Relaxed structures from a DFT study of these cases:
- C on Si's site in CoSi2 (Fm-3m)
- C on Co's site in CoSi2 (Fm-3m)
- an added C atom in CoSi2 (Fm-3m)

They can include metastable forms and reference structures, such as a clean host or a free molecule. Learned potentials proposed many of the starting structures, and made any amorphous part.

A periodic cell (CCo64Si128), relaxed in r2SCAN:
193
Lattice="0 10.632 10.632 10.632 0 10.632 10.632 10.632 0" pbc="T T T"
Co 7.974 7.974 -0.001
Si 6.63 6.63 1.303
Si 9.318 9.318 1.303
Si 1.238 1.238 1.375
Si 4.077 4.077 1.375
Co 2.658 2.658 2.609
Co 2.658 0.079 2.655
Co 0.079 2.658 2.655
Co 5.237 2.658 2.655
Co 2.658 5.237 2.655
Si 6.646 3.987 3.987
Si 3.987 6.646 3.987
Si 9.301 6.647 3.976
Si 6.651 6.651 3.981
Si 6.647 9.301 3.976
Si 9.297 9.297 3.981
Si 11.961 9.302 3.987
Si 9.302 11.961 3.987
Si 4.055 1.261 4.069
Si 1.261 4.055 4.069
Si 4.055 4.055 4.069
Si 11.893 11.893 4.069
Co 2.658 2.658 5.236
Co 5.344 5.344 5.343
Co 10.629 5.319 5.31
Co 7.974 7.974 5.315
Co 5.319 10.629 5.31
Co 10.604 10.604 5.343
Si 3.986 3.986 6.647
Si 9.299 3.988 6.636
Si 9.305 6.643 6.647
Si 11.96 6.649 6.636
Si 3.988 9.299 6.636
Si 6.643 9.305 6.647
Si 6.649 11.96 6.636
Si 11.962 11.962 6.647
Si 14.618 11.962 6.647
Si 11.962 14.618 6.647
Si 6.652 1.329 6.654
Si 6.652 3.987 6.654
Si 1.329 6.652 6.654
Si 3.987 6.652 6.654
Si 6.661 6.661 6.665
Si 9.287 9.287 6.665
Si 11.96 9.296 6.654
Si 14.619 9.296 6.654
Si 9.296 11.96 6.654
Si 9.296 14.619 6.654
Co 7.978 5.315 7.982
Co 5.315 7.978 7.982
Co 10.633 7.97 7.982
Co 15.947 7.97 7.982
Co 7.97 10.633 7.982
Co 13.29 10.641 7.968
Co 18.61 10.633 7.982
Co 10.641 13.29 7.968
Co 15.939 13.29 7.968
Co 7.97 15.947 7.982
Co 13.29 15.939 7.968
Co 10.633 18.61 7.982
Si 11.988 3.96 9.247
Si 3.96 11.988 9.247
Si 9.287 1.341 9.291
Si 6.642 3.983 9.303
Si 9.287 3.975 9.291
Si 3.983 6.642 9.303
Si 6.643 6.643 9.306
Si 9.315 6.633 9.312
Si 11.973 6.661 9.291
Si 14.607 6.661 9.291
Si 1.341 9.287 9.291
Si 3.975 9.287 9.291
Si 6.633 9.315 9.312
Si 9.304 9.304 9.306
Si 11.965 9.306 9.303
Si 14.615 9.306 9.303
Si 17.275 9.304 9.306
Si 6.661 11.973 9.291
Si 9.306 11.965 9.303
Si 11.961 11.961 9.306
Si 14.619 11.961 9.306
Si 17.274 11.965 9.303
Si 6.661 14.607 9.291
Si 9.306 14.615 9.303
Si 11.961 14.619 9.306
Si 14.619 14.619 9.306
Si 9.304 17.275 9.306
Si 11.965 17.274 9.303
Co 5.316 5.316 10.631
Co 10.694 5.254 10.603
Co 7.974 7.974 10.631
Co 13.29 7.968 10.642
Co 10.632 10.632 10.631
Co 15.947 10.632 10.631
Co 5.254 10.694 10.603
Co 7.968 13.29 10.642
Co 13.29 13.29 10.63
Co 18.612 13.29 10.642
Co 10.632 15.947 10.631
Co 13.29 18.612 10.642
Si 9.318 6.63 11.935
Si 6.63 9.318 11.935
Si 9.29 3.981 11.966
Si 11.87 4.077 12.007
Si 6.645 6.645 11.963
Si 11.967 6.658 11.966
Si 14.613 6.658 11.966
Si 3.981 9.29 11.966
Si 9.303 9.303 11.963
Si 11.959 9.311 11.959
Si 14.621 9.311 11.959
Si 17.277 9.303 11.963
Si 4.077 11.87 12.007
Si 6.658 11.967 11.966
Si 9.311 11.959 11.959
Si 11.961 11.961 11.961
Si 14.619 11.961 11.961
Si 17.269 11.959 11.959
Si 19.922 11.967 11.966
Si 6.658 14.613 11.966
Si 9.311 14.621 11.959
Si 11.961 14.619 11.961
Si 14.619 14.619 11.961
Si 17.269 14.621 11.959
Si 9.303 17.277 11.963
Si 11.959 17.269 11.959
Si 14.621 17.269 11.959
Si 11.967 19.922 11.966
Co 7.985 5.312 13.279
Co 5.312 7.985 13.279
Co 10.636 7.963 13.279
Co 15.944 7.963 13.279
Co 7.963 10.636 13.279
Co 13.29 10.63 13.289
Co 18.617 10.636 13.279
Co 10.63 13.29 13.289
Co 15.95 13.29 13.289
Co 7.963 15.944 13.279
Co 13.29 15.95 13.289
Co 10.636 18.617 13.279
Si 11.961 6.646 14.619
Si 9.297 6.651 14.613
Si 6.651 9.297 14.613
Si 9.301 9.301 14.608
Si 11.958 9.303 14.613
Si 14.622 9.303 14.613
Si 6.646 11.961 14.619
Si 9.303 11.958 14.613
Si 11.958 11.958 14.613
Si 14.622 11.958 14.613
Si 17.276 11.958 14.613
Si 9.303 14.622 14.613
Si 11.958 14.622 14.613
Si 14.622 14.622 14.613
Si 17.276 14.622 14.613
Si 19.934 14.619 14.619
Si 11.958 17.276 14.613
Si 14.622 17.276 14.613
Si 17.279 17.279 14.608
Si 14.619 19.934 14.619
Co 7.974 7.974 15.947
Co 13.29 7.968 15.937
Co 10.629 10.629 15.942
Co 7.968 13.29 15.937
Co 13.29 13.29 15.934
Co 18.612 13.29 15.937
Co 15.951 15.951 15.942
Co 13.29 18.612 15.937
Co 21.236 15.976 15.975
Co 15.976 21.236 15.975
Si 9.305 9.305 17.279
Si 11.96 9.299 17.268
Si 9.299 11.96 17.268
Si 11.96 11.96 17.255
Si 14.62 11.96 17.255
Si 11.96 14.62 17.255
Si 14.62 14.62 17.255
Si 17.281 14.62 17.268
Si 14.62 17.281 17.268
Si 17.275 17.275 17.279
Si 19.919 17.293 17.297
Si 17.293 19.919 17.297
Co 13.29 10.635 18.606
Co 10.635 13.29 18.606
Co 15.945 13.29 18.606
Co 13.29 15.945 18.606
Si 11.988 11.988 19.879
Si 14.592 14.592 19.879
Si 17.265 17.265 19.944
Si 19.947 19.947 19.944
C 13.29 13.29 20.642
Co 10.694 10.694 21.235
Co 15.886 15.886 21.235
